| compound | space group | system | functional | remark | result | lab value |
|---|---|---|---|---|---|---|
| CuPtBiS3 | P212121 | Cu-site Cd (Cd_Cu), 25% Cd | DFT-HSE06 | - | theoretical max. energy gap near EF 1.169 eV; theoretical energy separation between the highest filled and lowest empty states 0.000 eV | - |
| CdHgZn2S4 | P-42m | neutral Hg monovacancy (V_Hg), 32-atom cell | DFT-HSE06 | doubtful: a hybrid seldom loses a moment, so this one has probably kept a false state from its start | theoretical max. energy gap near EF 2.107 eV; theoretical energy separation between the highest filled and lowest empty states 0.000 eV; total magnetic moment per cell 0.000 Bohr magnetons; maximum atom-resolved spin moment 0.000 Bohr magnetons | - |
| K2LaO6I | Fm-3m | - | r2SCAN0 | - | theoretical max. energy gap near EF 5.474 eV; theoretical energy separation between the highest filled and lowest empty states 5.474 eV | - |
| CaPb4S5 | I4/m | neutral S vacancy (next to 2 Ca and 4 Pb), 40-atom cell | DD-RSH-CAM | - | theoretical max. energy gap near EF 0.842 eV; theoretical energy separation between the highest filled and lowest empty states 0.842 eV | - |
| Na2Li2HfO4 | C2/m | - | GW (G0W0 from PBE) | - | theoretical max. energy gap near EF 5.042 eV; theoretical energy separation between the highest filled and lowest empty states 5.042 eV | - |
| Cd2OS | Cm | Se substituting for S (site 1 of 2), 25% Se | DFT-HSE06 | - | theoretical max. energy gap near EF 0.921 eV; theoretical energy separation between the highest filled and lowest empty states 0.921 eV | - |
| ZrVO4 | P2/c | neutral Cu interstitial defect (Cu_i), 24-atom cell | DFT-r2SCAN | - | theoretical max. energy gap near EF 0.431 eV; theoretical energy separation between the highest filled and lowest empty states 0.041 eV | - |
| InAl7PAs7 | Cm | neutral As vacancy (site 1 of 5), 32-atom cell | SCAN | - | theoretical max. energy gap near EF 0.286 eV; theoretical energy separation between the highest filled and lowest empty states 0.000 eV | - |
| ferroelectric orthorhombic hafnium dioxide | - | - | evGW0@r2SCAN | - | theoretical max. energy gap near EF 6.399 eV; theoretical energy separation between the highest filled and lowest empty states 6.399 eV | HfO2 (monoclinic, P21/c): band gap 5.7 eV |
| hexagonal ZnIn2S4 | P-3m1 | Pb substituting for In (6-fold site), 1 in 12 | HSE06+D3(BJ) | doubtful | theoretical max. energy gap near EF 0.517 eV; theoretical energy separation between the highest filled and lowest empty states 0.517 eV; total magnetic moment per cell 1 Bohr magnetons | undoped ZnIn2S4 (phase not stated): band gap 2.2 eV |
| Ga3Al2P2As3 | Cm | neutral Al on the As site (Al_As) (next to 3 Al and 1 Ga), 30-atom cell | DFT-HSE06 | doubtful: the moment doesn't fit the electron count, so bands are partly filled on this k-mesh | theoretical max. energy gap near EF 0.697 eV; theoretical energy separation between the highest filled and lowest empty states 0.000 eV; total magnetic moment per cell 1.5 Bohr magnetons; maximum atom-resolved spin moment 0.219 Bohr magnetons | - |
| AgNCO | P21/m | - | GW (G0W0 from r2SCAN) | - | theoretical max. energy gap near EF 3.909 eV; theoretical energy separation between the highest filled and lowest empty states 3.909 eV | - |
| Sr2OsO6 | P-3 | - | PBEsol0 | - | theoretical max. energy gap near EF 2.523 eV; theoretical energy separation between the highest filled and lowest empty states 2.523 eV | - |
| Ga3N2P | R3 | - | DD-r2SCANH | - | theoretical max. energy gap near EF 1.234 eV; theoretical energy separation between the highest filled and lowest empty states 1.234 eV | - |
| Al8PAs3Sb4 | Pm | - | mTASK | - | theoretical max. energy gap near EF 1.917 eV; theoretical energy separation between the highest filled and lowest empty states 1.917 eV | - |
| Ga3AlB4N8 | P3m1 | B-site Si (Si_B) (site 2 of 4), 25% Si | DFT-r2SCAN | doubtful: the run may have ended in a false, metastable or unconverged electronic or spin state | theoretical max. energy gap near EF 2.128 eV | - |